Formula & System & Functional & Remark & Bond dissociation energy at 0 K [eV] \\
\hline
the gas-phase dissociation TiCl4(NCMe) → TiCl4 + MeCN & NCMe: acetonitrile & r2SCAN-D4//ωB97X-D3(BJ) & not checked against measurements & 0.39 \\
gas-phase dissociation AlMe2(NiPr2) → AlMe2 + NiPr2 & - & B2GP-PLYP-D3(BJ)//ωB97X-D3(BJ) & not checked against measurements & 3.99 \\
vapor-phase elimination of atomic I from CoI$_{3}$ to give CoI$_{2}$ & - & CCSD(T)//ωB97X-D3(BJ) & not checked against measurements; some of this molecule's thresholds have a large triples correction & 0.92 \\
gas-phase dissociation CoMe(CO)2 → CoMe(CO) + CO & - & B2GP-PLYP-D3(BJ)//ωB97X-D3(BJ) & not checked against measurements & 0.75 \\
the gas-phase dissociation W(NH2)2 → W(NH2) + NH2 & - & PBE0-D3(BJ)//ωB97X-D3(BJ) & not checked against measurements; a ground state's spin is unsure & 4.13 \\
dissociation of gaseous Zn(NCO) into Zn and NCO & - & PBE0-D3(BJ)//ωB97X-D3(BJ) & not checked against measurements & 1.99 \\
gas-phase dissociation AlH3(OMe2) → AlH3 + Me2O & - & B2GP-PLYP-D3(BJ)//ωB97X-D3(BJ) & not checked against measurements & 0.97 \\
vapor-phase elimination of atomic O from IrO$_{3}$ to give IrO$_{2}$ & - & CCSD(T)//ωB97X-D3(BJ) & not checked against measurements; spin-contaminated & 4.16 \\
dissociation of gaseous Sn(NH$_{2}$) into Sn and NH$_{2}$ & - & r2SCAN-D4//ωB97X-D3(BJ) & not checked against measurements; an atom's spin-orbit lowering may be too small & 2.97 \\
the gas-phase dissociation PhNO2 → C6H4NO2 (SMILES O=[N+]([O-])c1[c]cccc1) + H & parent molecule: nitrobenzene & B2GP-PLYP-D3(BJ)//ωB97X-D3(BJ) & not checked against measurements & 4.91 \\
the gas-phase dissociation TiCpH3 → TiH3 + Cp & - & CCSD(T)//ωB97X-D3(BJ) & not checked against measurements; some of this molecule's thresholds have a large triples correction & 4.27 \\
Si$_{2}$H$_{5}$(NiPr$_{2}$)(g) dissociating to SiH$_{2}$(NiPr$_{2}$)(g) and SiH$_{3}$(g) & parent molecule: (diisopropylamino)disilane & CCSD(T)//ωB97X-D3(BJ) & not checked against measurements & 3.13 \\
vapor-phase elimination of atomic I from PtI$_{4}$ to give PtI$_{3}$ & - & ωB97M-V//ωB97X-D3(BJ) & not checked against measurements & 0.95 \\
the gas-phase dissociation CHCl → CH + Cl & - & PBE0-D3(BJ)//ωB97X-D3(BJ) & not checked against measurements; a ground state's spin is unsure & 4.12 \\
the gas-phase dissociation SnH3(tBu) → SnH3 + tBu & - & PBE0-D3(BJ)//ωB97X-D3(BJ) & not checked against measurements & 2.34 \\
vapor-phase elimination of atomic H from SiHFClBr to give SiFClBr & - & ωB97M-V//ωB97X-D3(BJ) & not checked against measurements & 3.97 \\